First-principles data

DFT-r2SCAN gives Cd4TlBiAs4 (P2/m) an average volume per atom of 26 Å³/atom.